At the DFT-HSE06 level, CsAsTeO6 (P6322) shows a calculated band gap of 4.8 eV. According to DFT-HSE06, CoAlO4H2 (R-3m) has a calculated band gap of 4.6 eV. At the DD-r²SCANH with spin-orbit coupling level, ordered AuI0.5Br0.5 (P-421m) shows a calculated band gap of 2.5 eV. According to DFT-HSE06, LiLa5S8 (I-4) has a calculated band gap of 2.8 eV.